Calculated properties

- gas-phase reaction Sn(SiH3)4 → Sn(SiH3)3 + SiH3: a collision-limit estimate on ωB97M(2)//PBE0-D3(BJ) (remark: not checked against measurements) log10 k_∞ (s⁻¹), upper bound, 200 °C -10.8, log10 k_∞ (s⁻¹), upper bound, 300 °C -5.6, log10 k_∞ (s⁻¹), upper bound, 400 °C -1.9